DFT results

| crystal | symmetry | system | functional | computed E_gap [eV] | observed |
|---|---|---|---|---|---|
| cubic aluminium phosphide | - | - | TASK | 2.49 | band gap 2.45 eV (300 K, indirect) |
| La3ZnGa2 | #123 | - | HSE06 hybrid DFT | 0.00 | - |
| PbMg2CdTeSSe2 | P1 | - | r²SCAN+rVV10 | 1.88 | - |
| BaRuFeS6 | #187 | - | PBEsol+DMFT | 0.00 | - |
| Ta4VN5 | P-6m2 | - | HSE06 hybrid DFT | 0.00 | - |
| Cu2Al | P-3m1 | - | PBEsol+D3 | 0.00 | - |
| VW | #221 | 1 + 1 superlattice | HSE12s+SOC | 0.00 | - |
| RuPdAs | F-43m | - | HSE06 hybrid DFT | 0.00 | - |